* Pd3PtGe [C2/m]: r2SCAN meta-GGA first-neighbor distance r(Pd–Ge) 2.50 angstrom, first-neighbor distance r(Pt–Ge) 2.51 angstrom
* Fe2IrSi [F-43m]: r2SCAN meta-GGA reflection dip wavelength λ<sub>dip</sub> 400 nm, reflectance at the dip 38 %
* BiF<sub>5</sub>Sr [Pbcm, #57]: r2SCAN meta-GGA hole mass parallel to the c-axis 3.4 m_e, hole mass along the b-axis 13 m_e, hole effective mass along a 21 m_e
* Cd<sub>3</sub>La<sub>2</sub>Sn<sub>3</sub> [Pmmm, #47]: r2SCAN meta-GGA CIELAB lightness L* 86, CIE a* 1, colour coordinate b* 5, CIELAB chroma C* 5
* Cu<sub>2</sub>GaSr [R-3m, #166]: r2SCAN meta-GGA spectral reflectance R(λ) at 450 nm 51 %, spectral reflectance R(λ) at 550 nm 56 %, spectral reflectance R(λ) at 633 nm 72 %, spectral reflectance R(λ) at 650 nm 73 %
* TbMo2SbO9 [C2/c]: r²SCAN shifted to the HSE06 gap refractive index in the long-wavelength limit 2.04, optical permittivity ε<sub>opt</sub> 4.16, optical constant n at 589 nm 2.10, long-wavelength birefringence 0.034, birefringence (λ = 589 nm) 0.039, Abbe number 24
* potassium magnesium chloride (KMgCl<sub>3</sub>) [P4/mbm, #127]: r2SCAN meta-GGA bulk modulus B<sub>0</sub> 36 GPa
* PSSb<sub>2</sub>Sc<sub>4</sub> [P2/m, #10]: r2SCAN meta-GGA elastic stiffness constant C<sub>46</sub> 15.0 GPa
* GeMn<sub>3</sub>Rh<sub>4</sub> [I4/mmm, #139]: r2SCAN meta-GGA elastic stiffness constant C<sub>11</sub> 317 GPa, elastic stiffness constant C<sub>12</sub> 108 GPa, elastic stiffness constant C<sub>13</sub> 133 GPa, elastic stiffness constant C<sub>33</sub> 287 GPa, elastic stiffness constant C<sub>44</sub> 106 GPa, elastic stiffness constant C<sub>66</sub> 76.6 GPa
* P<sub>2</sub>SbY<sub>3</sub> [P-3m1, #164]: r2SCAN meta-GGA (remark: metallic, and in good metals electrons carry most of the heat) B/G 1.55, longitudinal wave speed c<sub>L</sub> 5.48 km/s, transverse wave speed c<sub>T</sub> 3.22 km/s, average sound velocity 3.57 km/s, characteristic Debye temperature Θ 364 K, minimum lattice thermal conductivity 0.78 W/mK
* BaPd3Ge [Imma]: r2SCAN meta-GGA ⟨q<sub>Bader</sub>⟩(Ba) 1.34 e, ⟨q<sub>Bader</sub>⟩(Pd) -0.49 e, ⟨q<sub>Bader</sub>⟩(Ge) 0.12 e
* Al<sub>3</sub>Ca<sub>2</sub>Cu<sub>7</sub> [P2/m, #10]: r2SCAN meta-GGA DOS at E<sub>F</sub> 0.45 per eV per atom
* AlGa<sub>2</sub>Sr<sub>2</sub> [C2/m, #12]: r2SCAN meta-GGA Al-site V<sub>zz</sub> 1.82 ×10²¹ V/m², electric field gradient asymmetry η at the aluminum nucleus 0.40, magnitude of e²qQ/h at the Al site 6.47 MHz, highest Al NQR frequency 1.88 MHz
* Zr3Pd4Sb4 [Pm]: r2SCAN meta-GGA DOS at E<sub>F</sub> 0.19 per eV per atom
* B<sub>2</sub>BaO<sub>6</sub>Rh [R-3, #148]: r2SCAN meta-GGA first-neighbor distance r(B–O) 1.37 angstrom, first-neighbor distance r(Rh–O) 1.99 angstrom, first-neighbor distance r(Ba–O) 2.70 angstrom
* IrMn<sub>2</sub>RuSi<sub>2</sub>Ti<sub>2</sub> [P-4m2, #115]: r2SCAN meta-GGA titanium site moment -0.14 μ_B, ruthenium site moment 0.11 μ_B, iridium site moment 0.04 μ_B
* plutonium hexaboride (PuB<sub>6</sub>) [Pm-3m, #221]: r2SCAN meta-GGA Pu 6d partial density of states at the Fermi level per eV per Pu atom 0.072, Pu 5f partial density of states at the Fermi level per eV per Pu atom 2.22, B 2p partial density of states at the Fermi level per eV per B atom 0.031
* Ti2Sn(PO4)3 [R-3c]: r²SCAN+U Ti-site V<sub>zz</sub> -5.19 ×10²¹ V/m², electric field gradient asymmetry η at the titanium nucleus 0.00, magnitude of e²qQ/h at the Ti site 31.0 MHz, highest Ti NQR frequency 6.64 MHz, Sn-site V<sub>zz</sub> -9.17 ×10²¹ V/m², electric field gradient asymmetry η at the tin nucleus 0.00
* O<sub>31</sub>Sr<sub>16</sub>Ti<sub>8</sub> [P-1, #2]: r²SCAN+U formation energy -3.3 eV atom⁻¹
* SrLa2Fe2O7 [I4/mmm]: r²SCAN+U first-neighbor distance r(Fe–O) 1.94 angstrom, first-neighbor distance r(La–O) 2.35 angstrom, first-neighbor distance r(Sr–O) 2.76 angstrom
* O<sub>7</sub>Si<sub>2</sub>YbZr [C2, #5]: r²SCAN shifted to the HSE06 gap refractive index in the long-wavelength limit 1.99, optical permittivity ε<sub>opt</sub> 3.98, optical constant n at 589 nm 2.81, long-wavelength birefringence 0.305, birefringence (λ = 589 nm) 1.386, direct optical absorption onset E<sub>onset</sub> at 1 μm⁻¹ 2.05 eV
* Li2MnI4 [I-42m]: r²SCAN+U+rVV10 net spin moment 0.0 μ_B/atom
* PdRhSbSnSr [P4/nmm, #129]: r2SCAN meta-GGA mean imaginary part of the interband dielectric function from 800 to 2500 nm 24
* GaNi<sub>5</sub>Sb [P4/mmm, #123]: r2SCAN meta-GGA first-neighbor distance r(Ni–Ga) 2.47 angstrom, nearest-neighbour Ni–Ni distance 2.47 angstrom, first-neighbor distance r(Ni–Sb) 2.53 angstrom
* In<sub>8</sub>Pd<sub>4</sub>Y [I4/mmm, #139]: r2SCAN meta-GGA Y-site V<sub>zz</sub> 3.32 ×10²¹ V/m², electric field gradient asymmetry η at the yttrium nucleus 0.00, Pd-site V<sub>zz</sub> -4.27 ×10²¹ V/m², electric field gradient asymmetry η at the palladium nucleus 0.28, magnitude of e²qQ/h at the Pd site 68.2 MHz, highest Pd NQR frequency 20.1 MHz
* zirconium tetrachloride (ZrCl<sub>4</sub>) [P2/c, #13]: r²SCAN+rVV10 elastic stiffness constant C<sub>11</sub> 21.8 GPa, elastic stiffness constant C<sub>12</sub> 7.0 GPa, elastic stiffness constant C<sub>13</sub> 6.6 GPa, elastic stiffness constant C<sub>22</sub> 21.3 GPa, elastic stiffness constant C<sub>23</sub> 7.7 GPa, elastic stiffness constant C<sub>33</sub> 37.8 GPa
* Au<sub>4</sub>Cu<sub>5</sub>Ni [P4/mmm, #123]: r2SCAN meta-GGA elastic stiffness constant C<sub>11</sub> 198 GPa, elastic stiffness constant C<sub>12</sub> 144 GPa, elastic stiffness constant C<sub>13</sub> 156 GPa, elastic stiffness constant C<sub>33</sub> 172 GPa, elastic stiffness constant C<sub>44</sub> 73.0 GPa, elastic stiffness constant C<sub>66</sub> 53.9 GPa
* Sr2Y2Sn2O [I4/mmm]: r2SCAN meta-GGA plasma frequency 1.03 eV, rms Fermi velocity ⟨v_F²⟩^(1/2) 4.57 ×10⁵ m/s, figure of merit ρ<sub>0λ</sub> 244 ×10⁻¹⁶ Ω m², smallest intraband plasma frequency 0.31 eV, ω<sub>p</sub>,max 1.25 eV, electrical resistivity times electron mean free path (ρ·λ) for transport along the best axis 174 ×10⁻¹⁶ Ω m²
* CuIrSn<sub>2</sub> [P-3m1, #164]: r2SCAN meta-GGA Ir 5d orbital occupancy per atom 8.2, mean energy of the filled iridium 5d states measured from the Fermi level -2.78 eV, Cu 3d orbital occupancy per atom 9.7, mean energy of the filled copper 3d states measured from the Fermi level -3.43 eV, Sn 5s orbital occupancy per atom 1.5, mean energy of the filled tin 5s states measured from the Fermi level -7.49 eV
* Ag<sub>6</sub>Al<sub>2</sub>Mg [P4<sub>2</sub>/mnm, #136]: r2SCAN meta-GGA ρλ figure of merit along the worst transport axis 12.5 ×10⁻¹⁶ Ω m²
* Bi<sub>2</sub>CuS<sub>5</sub>Zr [Cmc2<sub>1</sub>, #36]: r²SCAN+rVV10 S 3p orbital occupancy per atom 4.7, mean energy of the filled sulfur 3p states measured from the Fermi level -4.10 eV
* CoNiRhTa [Pmmm, #47]: r2SCAN meta-GGA formation energy -0.4 eV atom⁻¹